First-principles data

| Crystal | Symmetry | Case | Theory | Result |
|---|---|---|---|---|
| Pb2MnS3 | C2/m | +0.8% biaxial strain in the (100) plane | DFT (PBEsol) | lattice parameter a 6.773 Å; length of lattice vector b 3.957 Å; c-axis lattice parameter 10.01 Å; calculated density 7.001 g cm⁻³; mean distance to the closest neighbouring atom 2.755 Å; d_min(S–first shell) 2.601 Å |
| TiV3O8 | P2/m | - | DFT (PBEsol) | lattice parameter a 4.553 Å; length of lattice vector b 2.843 Å; c-axis lattice parameter 9.127 Å; calculated density 4.620 g cm⁻³; mean distance to the closest neighbouring atom 1.903 Å; conventional-cell β 90.33 deg |